{"formula": "chalcopyrite ZnGeAs2", "sg": "I-42d", "xc": "PBEsol+D3(BJ)", "energy of formation [eV/atom]": -0.08, "experiment": "formation enthalpy -73.2 kJ/mol, or -0.19 eV/atom"}
{"formula": "ZrSrO₃", "sg": "R3c", "xc": "LDA", "energy of formation [eV/atom]": -3.68, "experiment": "ZrSrO3 (Pnma): formation enthalpy -1767.3 kJ/mol (298 K)"}
{"formula": "AlCuPtAg", "sg": "Pmmm", "xc": "SevenNet-l3i5 (machine-learned potential)", "energy of formation [eV/atom]": -0.40}
{"formula": "InTl₂Mo₃Hf₆", "sg": "Cmmm", "xc": "r2SCAN", "energy of formation [eV/atom]": -0.17}